{"compound": "C2H6Hg", "space_group": "P21/c", "system": "+2.25% shear deformation between [001] and [010]", "method": "HSE06+D3", "electron effective mass [electron masses]": 0.96}